{"compound": "Mn3FePt4", "space_group": "P4/mmm", "system": "on the lattice of Mn3FeCo4", "method": "rVV10", "net spin moment [μB/atom]": 1.45}
{"compound": "Cd2Sn2ZnSe5", "space_group": "R3m", "system": "at 4.5 GPa", "method": "hybrid DFT (HSE06)", "electronic DOS in a window of about ±0.2 eV centered on the Fermi energy [states/eV per atom]": 0.056}
{"compound": "LaRu12", "space_group": "No. 139", "method": "DFT (PBEsol)", "atomic volume [Å3/atom]": 15.0}
{"compound": "1T-silicon ditelluride", "space_group": "No. 164", "method": "hybrid DFT (HSE06)", "electronic DOS in a window of about ±0.2 eV centered on the Fermi energy [states/eV per atom]": 0.328, "⟨vF⟩ [10⁵ m/s]": 5.443}